First-principles data

| Formula | Symmetry | Method | Result |
|---|---|---|---|
| CsGaCl4 | I41/a | r²SCAN+rVV10 | centre of gravity of the occupied Cs p-orbital PDOS -5.61 eV; energy gap from the top of the Cs p band up to the bottom of the Cl p band 2.05 eV |
| cesium calcium zinc chloride (CsCaZnCl5) | C2/c | r²SCAN+rVV10 | centre of gravity of the occupied Cs p-orbital PDOS -5.51 eV; energy gap from the top of the Cs p band up to the bottom of the Cl p band 2.29 eV |
| cesium zirconium fluoride (Cs2ZrF6) | P-3m1 | DFT (r2SCAN) | centre of gravity of the occupied Cs p-orbital PDOS -3.82 eV; gap in the density of states above the Cs p band 1.25 eV |